According to DFT-PBEsol, a perfect crystal of fcc Cu (pulled normal to (310) at 0 K with the lateral lattice held and no shear, in its smallest cell, which allows no slip, tension positive) has a normal stress at 18% strain of 21.7 GPa, a normal stress at 21% strain of 23.0 GPa, a normal stress at 24% strain of 24.0 GPa, a normal stress at 27% strain of 24.6 GPa, a normal stress at 30% strain of 24.8 GPa and a normal stress at 33% strain of 24.9 GPa.